Task: estimate the LDA result for an anatase TiO2 supercell of 8 formula units with 2 Ti replaced by Y and 1 O vacancy (lowest arrangement found, stress-free, space group P1, the ideal anatase cell's axes a ≤ b) (remark: not checked against measurements; the anatase cell is probably only metastable; the anatase cell is partly reconstructed; an anion lies between two sites, so this means little; includes local shifts around the defects).
Answer: mean polar off-centring of titanium along the a axis 0.047 angstrom, polar displacement parallel to b averaged over titanium sites 0.011 angstrom, average polar displacement of Ti along c 0.060 angstrom and formal-charge ionic polarization 13.2 μC cm⁻²

Task: estimate the r2SCAN+rVV10 result for a surface Ni atom (bonded to 6 Al and 4 Ni, and to Cl of the adsorbate; 0.2 Å below the adsorbate-free surface's top heavy atom; one of 2 alike) beside reacted SiHCl3 (split into Cl2HSi (on Ni) and Cl (on Al and Ni)) on bare NiAl(110) surface (coverage 1.08 per nm²) (remark: other products may be lower).
Answer: smallest bonded Ni–Al distance 2.38 angstrom, largest bonded Ni–Al distance 2.60 angstrom, d_min(Ni–Ni) 2.77 angstrom, maximum Ni–Ni bond length 2.87 angstrom and length of the Ni-Cl bond to the adsorbed species 2.52 angstrom

Q: What does rev-vdW-DF2//r2SCAN+rVV10 give for the etch step *IrCl3 + *Cl → IrCl4(g) (the Ir is an adatom, and takes Cl from the terrace) on Ir(111) with its terrace covered by 1.0 Cl per nm² (1.02 nm² cell) (remark: not checked against measurements; the open-shell product is less sure)?
A: The ΔEr for forming the separated products is 4.62 eV and the E_des of the gaseous product is 4.63 eV.

Q: What does PBEsol ΔSCF on r2SCAN+rVV10 geometries give for a C atom (in C2H6HfO2; bonded to 3 H and O; 3.2 Å above the adsorbate-free surface's top heavy atom) of the adsorbed product of the step O-H* + O-Hf(OMe)3* → (O)2Hf(OMe)2* + MeOH (earlier: Hf(OMe)4 monomer binds at O-H and loses OMe as MeOH) on a-SiO2 (4.1 OH/nm²) (coverage 0.69 per nm²) (remark: its lab check passed, but had no case like this; one small patch, and a learned potential made the glass; the surface is metastable, as it has a lower form; the product may have lower forms)?
A: The EB(C 1s) (adsorbate-free surface E_vac = 0, calibrated to one experimental line) is 292.26 eV.

Q: What does LAK on r2SCAN geometries give for an In atom (bonded to 5 O at 2.07 to 2.21 Å) in amorphous phase of InGaZnO4 (3 K/ps quench) (defect-free, quenched sample 7) (remark: such values missed their lab check, which had only other elements; a learned potential made the glass)?
A: The C_Q(¹¹⁵In) is 148 MHz.

Q: What does ωB97M-V//ωB97X-D3(BJ) give for the reaction AgCl(PH3)(g) → Ag(PH3)(g) + Cl(g) (remark: not checked against measurements)?
A: The bond cleavage energy at 0 K is 4.39 eV.

Q: What does B2GP-PLYP-D3(BJ)//ωB97X-D3(BJ) give for the gas-phase reaction e + WOS → WS + O⁺ + 2e (remark: not checked against measurements; a ground state's spin is unsure; spin-contaminated)?
A: The thermochemical threshold at 0 K is 20.86 eV.

Task: estimate the RPBE//r2SCAN+rVV10 result for the etch step (*Ge)2SiCl2 → the surface without it + SiCl2(g) (SiCl2 leaving; once the site has reacted with 1 Cl2; Ge in place of three of the site's Si neighbours) on Si(100)-(2×1), with one Cl on each dimer atom (1.18 nm² cell) (remark: r2SCAN+rVV10 missed its lab check on desorption; includes the strain of a crowded layer).
Answer: ΔEr for forming the separated products -0.67 eV and E_des of the gaseous product -0.24 eV

Q: What does HSE06-D3//r2SCAN+rVV10 give for hydroxylated wurtzite ZnO(10-10) with 3.0 terminal OH, 3.0 bridging OH and 3.0 H2O per nm², with MoO2Cl2 adsorbed (coverage 0.75 per nm², reacted: split into MoO3HCl (with OH from the surface, unbound) and Cl (on Zn), 1 Mo-Cl bond opened) (remark: not checked against measurements; other products may be lower)?
A: The energy change on reactive adsorption of the gas-phase molecule (negative if exothermic) is -1.67 eV.

Q: What does PBEsol give for Lu-substituted polar orthorhombic ZrO2 with Lu on 6.25% of cation sites and 1.56% of the O sites vacant to compensate it ((111) film at 0% biaxial strain, one quasi-random Zr30Lu2O63 cell, single domain, axis 1 the long one and 3 along the polarization as counted from fluorite) (remark: not checked against measurements)?
A: The elastic constant C11 is 351 GPa, the elastic constant C22 is 365 GPa, the elastic constant C33 is 363 GPa, the elastic constant C23 is 126 GPa, the elastic constant C13 is 114 GPa and the elastic constant C12 is 145 GPa.

Task: estimate the optB88-vdW//rev-vdW-DF2 result for adsorbed SiBr4 on Si-terminated TaSi2(10-12) (remark: the same calculation in rev-vdW-DF2 missed its lab check on binding energies).
Answer: G_ads (harmonic), 10 Pa, 200 °C 0.64 eV, G_ads (harmonic), 10 Pa, 300 °C 0.89 eV and G_ads (harmonic), 10 Pa, 400 °C 1.14 eV

Task: estimate the r2SCAN result for the Al_Ga–O_i center in beta-Ga2O3 (charge 0, on the Ga site with 6 O at 1.94 to 2.07 Å and the O site with 3 Ga at 1.84 to 1.94 Å) (remark: such values missed their lab check).
Answer: initial-state ΔBE(O 1s) vs. defect-free crystal (single atom at r = 0.9 Å from defect center) 1.58 eV, initial-state ΔBE(O 1s) vs. defect-free crystal (single atom at r = 1.4 Å from defect center) 0.97 eV, initial-state ΔBE(O 1s) vs. defect-free crystal (single atom at r = 2.0 Å from defect center) 0.16 eV, initial-state ΔBE(O 1s) vs. defect-free crystal (single atom at r = 2.1 Å from defect center) -0.07 eV, O 1s binding energy shift from the defect-free crystal in the initial-state approximation, for one atom 2.6 Å from the defect centre (lower value of 2 site types at this distance) -0.21 eV and initial-state chemical shift of the oxygen 1s binding energy, referenced to the perfect lattice, for the atom with the higher value of 2 distinct kinds lying 2.6 Å from the centre of the defect -0.11 eV

Q: What does RPBE//rev-vdW-DF2 give for Co(0001) with adsorbed CCHCHCCHC (remark: the same calculation in rev-vdW-DF2 missed its lab check)?
A: The formation energy ΔEf with respect to gaseous CH4 and H2 is 9.38 eV.

Q: What does HSE06 give for a Si dangling bond (Si₂Ge back-bonds) near the interface of HfO2/SiO2 with Si0.5Ge0.5(001) strained to the Si lattice (0.6 Å into the Si0.5Ge0.5 from interface 4, the lower (001) face of Si0.5Ge0.5 against SiO2) (remark: one site in one model)?
A: The total spin magnetisation in charge state -1 is 0.00 Bohr magnetons, the d_min of the Si atom (bond to Si, q = -1) is 2.359 angstrom and the net atomic charge on the Si atom from IAO population analysis, charge state -1 is -0.30 e.

Task: estimate the optB88-vdW//rev-vdW-DF2 result for the SiH3SiHSiH3 adsorbate on the silicon-terminated (111) face of CoSi2 already covered by 16.1 additional silicon atoms per square nanometer (1.12 nm² cell) (remark: the same calculation in rev-vdW-DF2 missed its lab check on clean surfaces).
Answer: formation energy ΔEf with respect to gaseous SiH4 and H2 -0.95 eV

Task: estimate the B2GP-PLYP-D3(BJ)//ωB97X-D3(BJ) result for the gas-phase ion-pair formation e⁻ + Mo(NtBu)(OH)2 → Mo(OH)2⁻ + NtBu⁺ (rearranged) + e⁻ (remark: not checked against measurements; a ground state's spin is unsure; spin-contaminated).
Answer: thermochemical threshold at 0 K 10.53 eV